Simulation summary

Q: What does optB86b-vdW give for a bilayer of α-In2Se3 (fourfold side up) on α-In2Se3 (fourfold side down) midway between AbBcA BaCcB and AbBcA CbAaC stacking (sites lettered from the bottom, anions in capitals) (remark: not checked against measurements; a layer's own planes slip at some shifts, so it may keep its form only by symmetry; sensitive to the choice of valence shells)?
A: The relative stacking energy (AbBcA BaCcB set to zero) is 24.03 meV per unit cell and the interlayer spacing d (between the facing atomic planes) is 3.080 Å.